G0W0 from r2SCAN, with the vacuum from r2SCAN gives Mg2GeO4(100) (space group Pnma) an E_vac − E_VBM (G0W0, lowest-energy surface) of 7.77 eV and a depth of the G0W0 conduction band minimum below the vacuum level at the most stable surface of 0.93 eV.

HSE predicts that La8SrBaSi6O26 (space group P3) has a calculated energy gap of 6.48 eV.